First-principles data

With r2SCAN+D3(BJ), we obtain for C$_6$H$_{21}$GaN$_3$P [Cc] an energy of formation of -0.15 eV per atom. Calculations on Sr$_3$PbO$_4$ [Pm$\bar{3}$m] with MACE-MPA-0 (machine-learned potential) yield a volume of 17.8 Å³ per atom.